1. aqueous-phase reaction between HCl and Ti(OH)₃(OTi(OH)₃) producing TiCl(OH)₃ and Ti(OH)₄, undissociated molecules at 1 mol/L in pure water, no explicit solvent: ωB97M-V/SMD//B3LYP-D4 (remark: checked against only a few measurements) ΔG of reaction (25 °C) -23.7 kJ mol⁻¹, ΔE_elec of reaction -12.1 kJ mol⁻¹
2. solid Co(tmeda)(hfac)2, molecular crystal, space group P21/c, 4 formula units per primitive cell: rev-vdW-DF2 (remark: this method missed its lab check on differences between like compounds; this functional's sublimation energies depend on the pseudopotentials) static-lattice sublimation energy 130.6 kJ mol⁻¹, ΔH_sub(298 K) estimated as ΔE_static − 2RT 125.6 kJ mol⁻¹, E(unrelaxed isolated molecule) − E(crystal per molecule) 139.1 kJ mol⁻¹, molecular relaxation energy (gas-phase minimum minus isolated molecule at its crystal geometry) -8.5 kJ mol⁻¹
3. polar orthorhombic HfO₂ (space group 29) with cation-site Ba at 3.12% and compensating O vacancies on 1.56% of the O sublattice, (111) film at -3% biaxial strain, one quasi-random Hf31BaO63 cell: LDA (remark: not checked against measurements) unit-cell parameter a 5.136 Å, b-axis lattice parameter 4.926 Å, c lattice parameter 4.966 Å
4. GaAs in F4̄3m, no. 216, substitutional P on the Ga site at the As-core 90° Shockley partial, Burgers vector 1/6⟨112⟩, line along ⟨110⟩, glide plane (111), core structure: glide set, with the double-period reconstruction, one defect per 16.0 Å of line: HSE06 on r2SCAN geometries (remark: not checked against measurements) equilibrium charge state q at the dislocation core for EF = E_VBM + Eg/2 -1 e, equilibrium charge state q in the bulk for EF = E_VBM + Eg/2 2 e, bulk defect level (+2/+1) above Ev 0.74 eV, bulk defect level (+1/0) above Ev 0.89 eV